DFT results

HSE06 gives a missing oxygen atom complexed with titanium replacing zirconium in monoclinic ZrO2 (charge 0, spin 1, on the O site with 3 Zr at a mean 2.09 Å, about C1 symmetry, nucleus: O with 4 Zr at 2.13 to 2.31 Å, 6.09 Å from the atom with the most spin) an oxygen-17 hyperfine interaction tensor eigenvalue closest to zero of -5.00 MHz, an oxygen-17 hyperfine interaction tensor eigenvalue with the middle absolute value of -5.01 MHz, a ¹⁷O principal hyperfine coupling constant (largest in magnitude) of -6.71 MHz and a core-polarisation term of the isotropic ¹⁷O HFCC of 0.32 MHz.